DFT results

Task: estimate the DFT-r2SCAN result for GdNiSn intermetallic (Pnma, #62).
Answer: enthalpy of formation -0.65 eV/atom

Q: What does DFT-r2SCAN give for VNi<sub>6</sub>Rh<sub>2</sub> intermetallic (C2/m, #12)?
A: The enthalpy of formation is -0.10 eV/atom.

Task: estimate the DFT-r2SCAN result for the barium copper oxide Ba<sub>2</sub>Cu<sub>2</sub>O<sub>5</sub> (Pbam, #55).
Answer: enthalpy of formation -1.68 eV/atom

Q: What does DFT-r2SCAN give for one-dimensional long-period superstructure PdCu<sub>3</sub> (P4/mmm, #123)?
A: The enthalpy of formation is -0.10 eV/atom.

Task: estimate the r2SCAN+rVV10 result for the barium lanthanum aluminum selenide Ba<sub>2</sub>LaAlSe<sub>5</sub> (Cmc2<sub>1</sub>, #36).
Answer: enthalpy of formation -2.03 eV/atom

Q: What does r2SCAN+U give for the strontium holmium copper oxide SrHo<sub>2</sub>CuO<sub>5</sub> (Pnma, #62)?
A: The enthalpy of formation is -3.10 eV/atom.

Task: estimate the r2SCAN+rVV10 result for ordered Cs<sub>0.5</sub>Na<sub>0.5</sub>SrCl<sub>3</sub> (R3, #146).
Answer: enthalpy of formation -2.60 eV/atom

Q: What does DFT-r2SCAN give for PrOs4Sb12 (Im-3)?
A: The enthalpy of formation is -0.23 eV/atom.

Q: What does r2SCAN+rVV10 give for the lanthanum yttrium antimonide LaYSb (P4/nmm, #129)?
A: The enthalpy of formation is -1.04 eV/atom.

Q: What does DFT-r2SCAN give for IrGaAl<sub>2</sub> intermetallic (Cmcm, #63)?
A: The enthalpy of formation is -0.54 eV/atom.

Q: What does DFT-r2SCAN give for SrCoZnGa<sub>2</sub> intermetallic (P4/mmm, #123)?
A: The enthalpy of formation is -0.29 eV/atom.

Q: What does r2SCAN+rVV10 give for the holmium indium selenide HoInSe<sub>2</sub> (R-3m, #166)?
A: The enthalpy of formation is -1.50 eV/atom.

Task: estimate the DFT-r2SCAN result for the zirconium copper germanide Zr<sub>3</sub>Cu<sub>4</sub>Ge<sub>2</sub> (P-62m, #189).
Answer: enthalpy of formation -0.53 eV/atom

Task: estimate the DFT-r2SCAN result for Nb3Mo2 (I4/mmm).
Answer: enthalpy of formation -0.12 eV/atom

Q: What does r2SCAN+rVV10 give for the mercury indium neptunium chloride HgIn<sub>2</sub>NpCl<sub>6</sub> (R3, #146)?
A: The enthalpy of formation is -1.44 eV/atom.

Task: estimate the r2SCAN+rVV10 result for P<sub>4</sub>O<sub>6</sub>S (P2<sub>1</sub>/c, #14).
Answer: enthalpy of formation -1.56 eV/atom